DFT results

With ωB97M-V/SMD//B3LYP-D4, we obtain for the aqueous reaction H2O2 + H14Si9 (SMILES [SiH2]1[SiH]2[SiH2][SiH]3[SiH2][SiH]1[SiH2][SiH]3[SiH2]2) → H2O + H14OSi9 (SMILES O[Si]12[SiH2][SiH]3[SiH2][SiH]([SiH2][SiH]1[SiH2]3)[SiH2]2) (undissociated solutes at 1 mol L⁻¹ in pure water, no explicit solvent molecules) (remark: checked against only a few measurements) a Gibbs free energy change for the reaction at 25 °C of -394.5 kJ/mol and an electronic reaction energy ΔE of -411.3 kJ/mol.

Calculations on the reaction HCl + Ge(OH)3(OSiH3) → SiH3(OH) + GeCl(OH)3 in aqueous solution (undissociated solutes at 1 mol L⁻¹ in pure water, no explicit solvent molecules) with DLPNO-CCSD(T)/CBS//B3LYP-D4 plus ωB97M-V/SMD solvation (remark: checked against only a few measurements) yield a Gibbs free energy change for the reaction at 25 °C of -23.5 kJ/mol.